Simulation summary

Hf2ZrTiN4 (C2/m) by DFT-r2SCAN -> atomic volume 11 Å3/atom